First-principles data

Q: What does dielectric-dependent r²SCAN hybrid on r²SCAN geometries give for Pt_Si at a 60-degree perfect dislocation in elemental silicon (Si) (Fd-3m) (Burgers vector 1/2⟨110⟩, line along ⟨110⟩, glide plane (111), core structure: glide set, with a 5/7 ring and its core atoms paired along the line, one defect per 15.4 Å of line) (remark: the same calculation in r2SCAN missed its lab check)?
A: The binding energy to the dislocation (positive if they attract, charge 0) is 1.75 eV.